dried amorphous SiO2 substrate with exposed, strained silicon sites and 1.4 × 10¹⁴ free OH groups per cm², C atom (bonded to H and 2 C; one of 5 alike) of intact adsorbed benzaldehyde, adsorbate coverage of 0.69 per nm² / r²SCAN on r²SCAN+rVV10 geometries (remark: one small patch, and a learned potential made the glass; the surface is metastable, as it has a lower form; at best metastable, as a reacted form is lower) / atoms-in-molecules (AIM) charge on C in the ground state: -0.01 e / full span of initial-state C 1s XPS shifts within the set of like atoms (highest − lowest): 0.31 eV
Ir(111)-(2×2)-O (θ = 1/4, fcc sites), C atom (in C4H10AlO; bonded to 3 H and C; C-C 1.52 Å) of reacted AlMe2(OiPr) (split into C4H10AlO (on Ir and O) and CH3 (on O)), adsorbate coverage of 0.98 per nm² / r²SCAN on r²SCAN+rVV10 geometries (remark: other products may be lower) / atoms-in-molecules (AIM) charge on C in the ground state: 0.02 e / Bader charge of C with the core hole (hole charge included): -1.10 e / number of electrons gained by the adsorbate on core-hole formation from Bader analysis, which overestimates the charge transfer: 0.35
α-Al2O3 (0001) (hydroxylated, bridging OH: 15.3 nm⁻²), C atom (in C13H17HfO; bonded to H, 2 C and Hf; C-C 1.41 to 1.42 Å, C-Hf 2.55 Å; one of 4 alike) of the adsorbed product of the step O-H* + Hf(MeCp)2Me(OMe) → O-Hf(MeCp)2(OMe)* + CH4, adsorbate coverage of 0.73 per nm² / r²SCAN on r²SCAN+rVV10 geometries (remark: the product may have lower forms) / atoms-in-molecules (AIM) charge on C in the ground state: -0.17 e / Bader charge of C with the core hole (hole charge included): -1.29 e / number of electrons gained by the adsorbate on core-hole formation from Bader analysis, which overestimates the charge transfer: 0.15 / full span of initial-state C 1s XPS shifts within the set of like atoms (highest − lowest): 0.25 eV
amorphous HfO2 with 6.7 OH per nm², C atom (in CO2; bonded to 2 O, and to O of the surface) of reacted CO2 (turned into CHO3 (with OH from the slab, on Hf)), coverage 0.84 per nm² / r²SCAN on r²SCAN+rVV10 geometries (remark: one small patch, and a learned potential made the glass; other products may be lower; less sure, as electrons probably drifted into a level that the hole pulls down) / Bader charge of C with the core hole (hole charge included): 1.01 e / number of electrons gained by the adsorbate on core-hole formation from Bader analysis, which overestimates the charge transfer: 0.87
clean Mo(110), C atom (in CH3; bonded to 3 H, and to 3 Mo of the surface) of the adsorbed product of the step OMe* → O* + CH3* (earlier: OMe is adsorbed alone), adsorbate coverage of 0.89 per nm² / r²SCAN on r²SCAN+rVV10 geometries (remark: the product may have lower forms) / atoms-in-molecules (AIM) charge on C in the ground state: -0.49 e / Bader charge of C with the core hole (hole charge included): -1.26 e / number of electrons gained by the adsorbate on core-hole formation from Bader analysis, which overestimates the charge transfer: 0.60
clean Ru(0001), C atom (bonded to 3 C, and to Ru of the surface) of intact adsorbed benzaldehyde, adsorbate coverage of 0.99 per nm² / r²SCAN on r²SCAN+rVV10 geometries / atoms-in-molecules (AIM) charge on C in the ground state: -0.10 e / Bader charge of C with the core hole (hole charge included): -1.18 e / number of electrons gained by the adsorbate on core-hole formation from Bader analysis, which overestimates the charge transfer: 0.86
surface-hydroxylated m-ZrO2(-111) (4.5 OH_br/nm²), C atom (in C3H7Cl2Si; bonded to 2 H, C and Si) of reacted Si(nPr)Cl3 (split into C3H7Cl2Si (on O and Zr) and Cl (on Zr)), adsorbate coverage of 0.75 per nm² / r²SCAN on r²SCAN+rVV10 geometries (remark: other products may be lower) / atoms-in-molecules (AIM) charge on C in the ground state: -0.65 e / Bader charge of C with the core hole (hole charge included): -1.34 e / number of electrons gained by the adsorbate on core-hole formation from Bader analysis, which overestimates the charge transfer: 0.16
Si(100)-p(2×2) (clean, buckled dimers), C atom (bonded to 3 H and N; one of 6 alike) of intact adsorbed SiH(NMe2)3, adsorbate coverage of 0.85 per nm² / r²SCAN on r²SCAN+rVV10 geometries (remark: at best metastable, as a reacted form is lower) / atoms-in-molecules (AIM) charge on C in the ground state: 0.41 e / Bader charge of C with the core hole (hole charge included): -0.73 e / number of electrons gained by the adsorbate on core-hole formation from Bader analysis, which overestimates the charge transfer: 0.20 / full span of initial-state C 1s XPS shifts within the set of like atoms (highest − lowest): 0.28 eV